DFT results

According to r2SCAN, ScNi2Si2 (space group I4/mmm) has a dissimilarity of the filled nickel d states to those of palladium of 0.39 eV.
According to r2SCAN+rVV10, YNi2B2 (space group C2/c) has a dissimilarity of the filled nickel d states to those of palladium of 0.50 eV.